Simulation summary

SiH4/α-cristobalite SiO2(101) with 4.9 Si–CH3 nm⁻², molecular adsorption, coverage 0.61 nm⁻² | RPA+rSE@PBEsol//r²SCAN+rVV10 (remark: not checked against measurements) | energy of adsorption, negative when adsorption is favorable -0.16 eV
atomic S adsorbed on fluorinated monoclinic HfO2(-111), with 18.3 F per nm², surface coverage 0.76 /nm² | rev-vdW-DF2//r²SCAN+rVV10 (remark: not checked against measurements; the surface is metastable, as it has a lower form; a bond of the surface opens) | energy of adsorption, negative when adsorption is favorable -1.45 eV
AlCl3 adsorbed on Si(111)-(1×1)-H with monolayer H termination of the top Si atoms, molecular adsorption, coverage 0.87 nm⁻² | RPA+rSE@PBEsol//r²SCAN+rVV10 (remark: not checked against measurements; counts from the monomer, though the vapour can be largely dimers) | energy of adsorption, negative when adsorption is favorable -0.62 eV
BuNH2 adsorbed on amorphous Al2O3 with 7.2 OH per nm², coverage 0.90 per nm², intact | r²SCAN+rVV10 (remark: not checked against measurements; one small patch, and a learned potential made the glass; the surface is metastable, as it has a lower form) | energy of adsorption, negative when adsorption is favorable -1.68 eV
MoO2 adsorbed on Mo(110) | optB88-vdW//rev-vdW-DF2 (remark: the same calculation in rev-vdW-DF2 missed its lab check; some starts fell apart, so it may be short-lived) | Ead (negative = bound) -6.28 eV | formation energy referenced to solid Mo and gas-phase H2O and H2 -2.31 eV
Pt(MeCp)Me3 adsorbed on amorphous Si3N4 with 4.3 NH2 and 4.3 NH per nm², coverage 0.86 per nm², intact | HSE06-D3//r²SCAN+rVV10 (remark: not checked against measurements; one small patch, and a learned potential made the glass; the surface is metastable, as it has a lower form) | energy of adsorption, negative when adsorption is favorable -0.92 eV
AlH2Cl* on Ru(0001) | RPBE//rev-vdW-DF2 (remark: the same calculation in rev-vdW-DF2 missed its lab check) | Ead (negative = bound) -2.94 eV | formation energy referenced to solid Al and gas-phase HCl and H2 -3.15 eV